Calculated properties

According to mTASK, TaNb10 (C2/m) (under an applied pressure of 15 GPa) has a density of states within about 0.4 eV of the Fermi level of 1.184 states/eV per atom.
According to TM, InPbBi (Pnma) (remark: doubtful) has a density of states within about 0.4 eV of the Fermi level of 0.496 states/eV per atom.
At the DFT-LDA level, VPt2SSe5 (P3m1) (FM ordering) shows a density of states within about 0.4 eV of the Fermi level of 0.447 states/eV per atom, a spin polarisation near the Fermi level of 59.07 % and a largest spin moment on one atom of 1.344 μB.
According to TM, BaFePtP2 (F222) has a density of states within about 0.4 eV of the Fermi level of 0.629 states/eV per atom and a largest spin moment on one atom of 1.801 μB.
According to r²SCAN, SnPbSi4CGe5 (R3) (+2.4% biaxial strain in the (0001) plane) has a density of states within about 0.4 eV of the Fermi level of 0.115 states/eV per atom, an energy relative to the unstrained cell of 12.12 meV/atom and a mean in-plane stress, positive in tension of 3.785 GPa.
At the HSE level, YFeCd5 (P4/mmm) (remark: not the ground state) shows a density of states within about 0.4 eV of the Fermi level of 0.490 states/eV per atom and a largest spin moment on one atom of 3.457 μB.
According to GGA-PBEsol, Ga9In3N2 (P-3m1) has a density of states within about 0.4 eV of the Fermi level of 0.416 states/eV per atom.
According to AM05, Ru6CoSi7 (P4/mmm) has a density of states within about 0.4 eV of the Fermi level of 0.250 states/eV per atom.
According to r²SCAN, ScHf2Fe9 (R-3m) (biaxially strained by +4.5% in the (0001) plane, cell otherwise fixed) has a density of states within about 0.4 eV of the Fermi level of 0.536 states/eV per atom, a spin polarisation near the Fermi level of -32.51 % and a largest spin moment on one atom of 2.612 μB.
According to rev-vdW-DF2, Ta5S8 (C2/m) (under biaxial strain of +0.8% in the (100) plane) has a density of states within about 0.4 eV of the Fermi level of 0.373 states/eV per atom, an energy relative to the unstrained cell of 1.706 meV/atom and a mean in-plane stress, positive in tension of 1.954 GPa.
According to GGA-PBEsol, Cu2ZnSnS3Se (Cc) (under biaxial strain of +2% in the (001) plane) has a density of states within about 0.4 eV of the Fermi level of 0.316 states/eV per atom, an energy relative to the unstrained cell of 5.049 meV/atom and a mean in-plane stress, positive in tension of 2.097 GPa.
According to r²SCAN, Pd3InSn2 (P-6m2) has a density of states within about 0.4 eV of the Fermi level of 0.485 states/eV per atom.
According to DFT-LDA, WMo15 (Pm-3m) has a density of states within about 0.4 eV of the Fermi level of 0.669 states/eV per atom.
At the r²SCAN level, Nb6Zn7 (R-3m) shows a density of states within about 0.4 eV of the Fermi level of 0.604 states/eV per atom.
According to r²SCAN, copper germanide (Pm-3m) (under an applied pressure of 9 GPa) (remark: doubtful: the average over energy may be far from the value at the Fermi level itself, and can even change the other way) has a density of states within about 0.4 eV of the Fermi level of 0.278 states/eV per atom.
According to r2SCAN-L, Sn4S4SeTe3 (P3m1) (+2% biaxial strain in the (0001) plane, other dimensions held) has a density of states within about 0.4 eV of the Fermi level of 0.232 states/eV per atom.
At the DFT-LDA level, Cr5Al2CN2 (R-3m) (FM ordering) shows a density of states within about 0.4 eV of the Fermi level of 0.949 states/eV per atom, a spin polarisation near the Fermi level of 23.38 % and a largest spin moment on one atom of 1.854 μB.
According to r²SCAN, Ti6RuTeSe (P-62c) has a density of states within about 0.4 eV of the Fermi level of 0.865 states/eV per atom and an energy relative to the P-6 order of 18.65 meV/atom.
At the r²SCAN level, ZrTiMo2Si2 (Pmn21) (with the lattice vectors of HfZrMo2Si2) shows a density of states within about 0.4 eV of the Fermi level of 0.486 states/eV per atom, a shear modulus (Hill average) of 95.99 GPa, a Young's modulus (Hill average) of 240.2 GPa, a Poisson's ratio (Hill average) of 0.251, a longitudinal speed of sound in a polycrystal of 6.701 km/s and a transverse speed of sound in a polycrystal of 3.862 km/s.
According to r²SCAN, Ti7P3 (P63mc) (with the lattice vectors of Sc7P3) has a density of states within about 0.4 eV of the Fermi level of 1.196 states/eV per atom.
At the r²SCAN level, PbPd6Bi (Amm2) shows a density of states within about 0.4 eV of the Fermi level of 0.425 states/eV per atom and an energy relative to the P4/mmm order of -0.538 meV/atom.
At the rev-vdW-DF2 level, WZrSe3Te (P-3m1) (on the lattice of WMoSe3Te) shows a density of states within about 0.4 eV of the Fermi level of 0.364 states/eV per atom.
According to LAK, TiPdGe (Pnma) (+1% uniaxial strain along [001]) (remark: doubtful: the average over energy may be far from the value at the Fermi level itself, and can even change the other way) has a density of states within about 0.4 eV of the Fermi level of 0.403 states/eV per atom.
According to mBEEF, HfZr3Pb2As2 (P-3m1) (P-3m1 configuration, 0% heteroatomic pairs) has a density of states within about 0.4 eV of the Fermi level of 0.666 states/eV per atom.
At the HSE level, MnFe8Ni3 (Pmmm) (under an applied pressure of 10 GPa) shows a density of states within about 0.4 eV of the Fermi level of 0.253 states/eV per atom, a spin polarisation near the Fermi level of -7.29 % and a largest spin moment on one atom of 3.841 μB.
According to HSEsol+SOC, SrCd6ZnAg3 (Amm2) has a density of states within about 0.4 eV of the Fermi level of 0.355 states/eV per atom.
At the optPBE-vdW level, LaMnC2 (P41) shows a density of states within about 0.4 eV of the Fermi level of 0.480 states/eV per atom, a spin polarisation near the Fermi level of -52.38 % and a largest spin moment on one atom of 2.356 μB.
At the r2SCAN+SOC level, SnSi7C3Ge5 (R3m) shows a density of states within about 0.4 eV of the Fermi level of 0.087 states/eV per atom.
At the r²SCAN level, Cr2Pt9Cu (I4/mmm) (I4/mmm configuration, 67% heteroatomic pairs) shows a density of states within about 0.4 eV of the Fermi level of 1.014 states/eV per atom, a spin polarisation near the Fermi level of 27.19 % and a largest spin moment on one atom of 3.085 μB.
At the r²SCAN level, Hf2TiVO8 (Pmm2) (+1.6% uniaxial strain along [010]) shows a density of states within about 0.4 eV of the Fermi level of 0.130 states/eV per atom, a spin polarisation near the Fermi level of 99.30 %, a largest spin moment on one atom of 1.033 μB, an energy relative to the unstrained cell of 2.677 meV/atom and a uniaxial stress, positive in tension of 4.433 GPa.
According to GGA-PBEsol, LaCuSb2O7Cl (P4/mmm) (at 12 GPa) (remark: doubtful: the average over energy may be far from the value at the Fermi level itself, and can even change the other way) has a density of states within about 0.4 eV of the Fermi level of 0.317 states/eV per atom.
According to HSE, In8Al2N8BiSb (Pm) has a density of states within about 0.4 eV of the Fermi level of 0.097 states/eV per atom.